Simulation summary

crystal  space group  system  theory  remark  specific surface energy [J/m²]
ZrTiMo(010) surface  Imma  -  r2SCAN  -  2.25
LiNb2O5(100) surface  Cmcm  -  r2SCAN  -  0.84
Zn16SnSi16Sb31(100) surface  C2  -  r2SCAN  -  0.70
Ag2GaBS4(121) surface  I-4  -  r2SCAN  -  0.53
Th2PdSi3(100) surface  Fmmm  -  r2SCAN+rVV10  -  1.67
TmMoO4(1-21) surface  P-1  -  r2SCAN  perhaps lowered by a distortion  1.28
SrPd2Pt3(21-30) surface  P6/mmm  -  PBEsol  -  1.71
SrPd5(21-31) surface  P6/mmm  -  LDA  -  1.70
Zr3Pd15Si2(001) surface  P4/mmm  -  r2SCAN  -  0.67
NaInCl4(130) surface  Pbcn  -  r2SCAN+rVV10  -  0.31
L12 Pt3In  Pm-3m  (111) surface  r2SCAN  -  1.42
Sm2Ta3O8S2(110) surface  Pbam  -  r2SCAN  may be polar  1.15
MgPt6Al8(10-10) surface  R-3  -  r2SCAN  -  1.51
Zr3Ru3Ge2B(10-12) surface  P-62m  -  r2SCAN  -  2.20
Ta2Mn3Ir(0001) surface  P6_3/mmc  -  r2SCAN  -  2.74
ZrCoNi(110) surface  Imma  -  r2SCAN  -  2.15
MgCu2-type ZrFe2(100) surface  -  -  r2SCAN  -  2.50
ZrVTc2(311) surface  Fm-3m  -  r2SCAN  -  2.71
GaSnO2  R-3m  (01-18) surface  r2SCAN  -  0.43
Cu4TiTe4  P-43m  (211) surface  r2SCAN  may be polar  0.42
PaSbO5(010) surface  C2/c  -  r2SCAN  -  0.97
ordered Mg0.25Zn0.75Se(110) surface  I-42m  -  r2SCAN+rVV10  -  0.57
ThFeCo4(21-31) surface  P-6m2  -  r2SCAN  -  1.97
C14 Laves phase Mo2Ni3Si(21-30) surface  -  -  r2SCAN  -  2.92
MnGa2F6(101) surface  Pnma  -  r2SCAN  -  0.38
HfMoN2  Pnma  (103) surface  r2SCAN  -  2.02
InAsTe3(0001) surface  R3m  -  r2SCAN+rVV10  may be polar  0.17
Dy2InGe2(110) surface  P4/mbm  -  r2SCAN  -  0.96
ordered Ga0.2Al0.8Sb(10-11) surface  R3m  -  r2SCAN+rVV10  may be polar  0.92
ordered Cd0.8Zn0.2Te(132) surface  I-4  -  r2SCAN  -  0.28
B2 HfPd(110) surface  -  -  LDA  -  1.73
AcAl12(301) surface  I4/mmm  -  r2SCAN  -  1.00